Computed values

PET-OMat-S (machine-learned potential) gives Zr2VGaN (Cmc2_1, #36) a volume of 15.4 Å^3/atom.
r2SCAN+SOC predicts that Be3PbS3Se (P3m1, #156) (remark: doubtful: the gap is so narrow that the bands may be inverted) has an average electron effective mass of 0.93 m_0.
PET-OMAD-S+D3(BJ) (machine-learned potential) predicts that IBr3 (P-1, #2) (at 2 GPa) (remark: without LO-TO splitting) has a top zone-centre optical mode of 227 cm-1.
PET-OMat-S (machine-learned potential) predicts that Ti3CuZn2 (P4mm, #99) has a second-order elastic constant C44 of 85.72 GPa, a Poisson's ratio (Voigt–Reuss–Hill average) of 0.331, a longitudinal sound velocity vl (polycrystalline) of 5.046 km s⁻¹, a polycrystalline transverse sound velocity of 2.539 km s⁻¹ and an elastic Debye temperature θD of 341.5 K.